Calculated properties

Stillinger-Weber (force field) gives S4 Se3 Zn7 (R3m) (43% unlike-species pairs, R3m ordering) an energy difference ΔE with respect to the R3m arrangement having 14% dissimilar-atom pairs of 2.359 meV per atom.
r²SCAN gives Al4 As7 Ga3 (R3m) (29% unlike-species pairs, R3m ordering) (remark: doubtful: it includes the strain energy of another functional's geometry) an energy difference ΔE with respect to the R3m arrangement having 14% dissimilar-atom pairs of 0.823 meV per atom.